Simulation summary

a (001) superlattice of perovskite SrTiO3 and SrZrO3, 1 and 3 cation planes in turn, stress-free / r2SCAN+rVV10 (remark: not checked against measurements) / formation energy relative to 0.25 perovskite SrTiO3 + 0.75 perovskite SrZrO3 51.5 meV per formula unit